DFT results

| crystal | space group | method | result |
|---|---|---|---|
| Nb-Sn compound Nb₁₀Sn₇ | #162 | r2SCAN | (ρλ)_max (worst transport axis) 21.6 ×10⁻¹⁶ Ω m² |
| Hg1 S1 Se1 V1 | #160 | r²SCAN+rVV10 | closest V–S contact distance 2.35 Å; closest V–Se contact distance 2.49 Å; nearest-neighbour spacing d(Hg–Hg) 3.24 Å |
| Cd2 K2 O6 Po1 | #12 | r²SCAN shifted to the HSE06 gap | refractive index in the long-wavelength limit 1.89; clamped-ion dielectric permittivity ε(∞) 3.57; real refractive index (589 nm) 1.95; zero-frequency electronic birefringence Δn(0) 0.090; birefringence (λ = 589 nm) 0.103; direct optical absorption onset E_onset at 1 μm⁻¹ 3.09 eV |
| Cs3BeCl5 | I4/mcm | r²SCAN+rVV10 shifted to the HSE06 gap | refractive index in the long-wavelength limit 1.65; clamped-ion dielectric permittivity ε(∞) 2.72; real refractive index (589 nm) 1.67; zero-frequency electronic birefringence Δn(0) 0.001; birefringence (λ = 589 nm) 0.001; Abbe value 53 |
| Cl1 Cs1 O24 Se8 V4 | #79 | r²SCAN+U | effective mass of electrons 4.90 m₀ |
| Ti-Ni-Al compound TiNi₅Al₂ | #139 | r2SCAN | free-carrier plasma frequency 3.26 eV; root-mean-square Fermi velocity 3.69 ×10⁵ m/s; electrical resistivity times electron MFP 19.5 ×10⁻¹⁶ Ω m²; lowest free-carrier plasma energy 2.81 eV; maximum Drude plasma frequency 3.45 eV; product of bulk resistivity and mean free path (ρ_0λ) along the optimal axis 17.2 ×10⁻¹⁶ Ω m² |
| TaMoPt6 | Pmm2 | r2SCAN | real part of the dielectric function at 633 nm 10; absorptive part ε_2 of the complex permittivity for 633 nm light 33 |
| Mo-Rh-Zn compound Mo₂Rh₃Zn | #123 | r2SCAN | small-sphere absorption in water over the 400–700 nm range 8.6 μm²/μm³; small-sphere absorption in water over the 700–1350 nm range 3.3 μm²/μm³ |
| Tl3BiPu2S6 | C2/m | r²SCAN+rVV10 | occupation n_6s per Tl atom 1.9; centre of gravity of the occupied Tl 6s states with respect to the top of the valence band -4.82 eV; occupation n_6p per Tl atom 0.9; occupation n_6s per Bi atom 1.9; centre of gravity of the occupied Bi 6s states with respect to the top of the valence band -10.43 eV; occupation n_6p per Bi atom 2.1 |
| K₂Ag₂ThTe₄ (potassium silver thorium telluride) | #12 | r²SCAN+rVV10 shifted to the HSE06 gap | refractive index at 33° from [001] at a wavelength of 589 nm 2.96; index of refraction at 589 nm along a principal axis tilted 13° from a 3.20; refractive index n_b at 589 nm 3.24 |
| CaLa₄Y₃Se₈ (calcium lanthanum yttrium selenide) | #166 | r²SCAN+rVV10 | PDOS(E_F) of calcium 3d orbitals per eV per atom of Ca 0.27; PDOS(E_F) of lanthanum 5d orbitals per eV per atom of La 1.06; PDOS(E_F) of lanthanum 4f orbitals per eV per atom of La 0.22; PDOS(E_F) of yttrium 4d orbitals per eV per atom of Y 0.75; PDOS(E_F) of selenium 4p orbitals per eV per atom of Se 0.075 |
| CuGa2AsSe2 | I-4m2 | GW (G0W0@HSE06) | Z_VBM 0.76; quasiparticle weight at the conduction band minimum 0.80 |